[MVS] SbY3 (P1, triclinic), neutral H at an interstitial site, 32-atom supercell: density of states within about 0.4 eV of the Fermi level = 1.059 states/eV per atom
[r2SCAN] CrN4Ti3 (Pmmm, orthorhombic), neutral H at an interstitial site, 32-atom supercell: density of states within about 0.4 eV of the Fermi level = 0.383 states/eV per atom, spin polarisation near the Fermi level = 5.37 %, largest spin moment on one atom = 2.560 μB
[r2SCAN] CaPPd2Si (I4mm, tetragonal), neutral vacancy on the Si sublattice, 25-atom supercell: density of states within about 0.4 eV of the Fermi level = 0.412 states/eV per atom
[rev-vdW-DF2] Al2Pd5Y (Fmmm, orthorhombic), Sn dopant on an Al site, 1/8 substitution: density of states within about 0.4 eV of the Fermi level = 0.264 states/eV per atom
[r2SCAN-L] TaV2W3 (P4/mmm, tetragonal), Nb dopant on a W site (next to 8 V and 6 W), 1/12 substitution: density of states within about 0.4 eV of the Fermi level = 0.919 states/eV per atom
[r2SCAN] S3SeTaW, N dopant on a S site (site 1 of 3) in a sheet, 1/18 substitution: density of states within about 0.4 eV of the Fermi level = 0.427 states/eV per atom
[PBEsol] Cr3Mn2Ta (Amm2, orthorhombic): density of states within about 0.4 eV of the Fermi level = 1.102 states/eV per atom, energy of mixing from TaCr5 and TaMn5 in the Cmmm structure = -37.93 meV/atom
[HSE06] Ca2MgPd3Sb4 (P-4m2, tetragonal), neutral vacancy on the Sb sublattice (site 1 of 3), 30-atom supercell: density of states within about 0.4 eV of the Fermi level = 0.312 states/eV per atom